We ran r2SCAN on Mo-substituted beta-Ga2O3 (C2/m, Ga-site fraction 2.5%, dopant concentration 9.5×10²⁰ cm⁻³) (charge-neutral periodic doping, site bonded to 6 oxygen atoms, cell fixed to the undoped r2SCAN lattice, no spin-orbit interaction) (remark: not checked against measurements) and found that its energy shift of the top of the valence band on doping, with the cores of the host atoms lined up is -0.019 eV, its unfolded weight at the valence band edge Ev is 99 %, its Mo-projected weight of the valence-band edge is 0.1 %, its VB edge exchange splitting (minority spin minus majority spin) is 0.013 eV, its doping-induced conduction band edge shift (aligned at the host cores) is 0.082 eV and its band-unfolding weight of the CBM state is 96 %.